Formula & Space group & Method & Energy relative to the P6222 phase [meV per atom] \\
\hline
silicon(IV) oxide & I4$_1$/amd & MACE-MPA-0+D3(BJ) (machine-learned potential) & 171.2 \\
fluorite-type tin(IV) oxide & - & rigid-ion Morse (force field) & -209.2 \\